{"compound": "In2O3 (Ia-3) with Nb on 6.25% of the In sites (1.9×10²¹ cm⁻³)", "system": "periodic array of neutral dopants, site beside 6 O, at the undoped r2SCAN lattice, site symmetry 2, no spin-orbit coupling", "method": "DFT (r2SCAN)", "remark": "not checked against measurements; another form is close in energy, and other methods may prefer it", "Nb share of the CB edge [%]": 1.0, "CBM spin splitting (minority − majority) [eV]": 0.015}
{"compound": "R3m InGaZnO4 with Nb substituted for 6.25% of the Ga atoms (7.7×10²⁰ cm⁻³)", "system": "crystal with Ga and Zn in separate layers, periodic array of neutral dopants, at the undoped r2SCAN lattice, site symmetry m, no spin-orbit coupling", "method": "LAK on r²SCAN geometries", "remark": "not checked against measurements; another form is close in energy, and other methods may prefer it", "Nb share of the CB edge [%]": 0.5, "CBM spin splitting (minority − majority) [eV]": 0.008}
{"compound": "ZnO (P63mc) with Nb on 2.08% of the Zn sites (8.8×10²⁰ cm⁻³)", "system": "periodic array of neutral dopants, at the undoped r2SCAN lattice, site symmetry m, no spin-orbit coupling", "method": "LAK on r²SCAN geometries", "remark": "not checked against measurements; another form is close in energy, and other methods may prefer it", "Nb share of the CB edge [%]": 0.9, "CBM spin splitting (minority − majority) [eV]": 0.015}
{"compound": "Nb-doped 2H-MoTe2 (P63/mmc, 12.5% of Mo sites substituted, 1.6×10²¹ cm⁻³)", "system": "bulk layered crystal, periodic array of neutral dopants, at the undoped r2SCAN+rVV10 lattice, no spin-orbit coupling", "method": "LAK on r²SCAN+rVV10 geometries", "remark": "not checked against measurements", "Nb share of the CB edge [%]": 3.7, "CBM spin splitting (minority − majority) [eV]": 0.010}
{"compound": "InGaZnO4 (R3m) with Nb on 11.1% of the In sites (1.4×10²¹ cm⁻³)", "system": "crystal with Ga and Zn in separate layers, periodic array of neutral dopants, at the undoped r2SCAN lattice, site symmetry m, no spin-orbit coupling", "method": "TASK on r²SCAN geometries", "remark": "not checked against measurements; another form is close in energy, and other methods may prefer it; dopant states pin the Fermi level, so the carrier count is an estimate", "Nb share of the CB edge [%]": 12, "CBM spin splitting (minority − majority) [eV]": 0.109}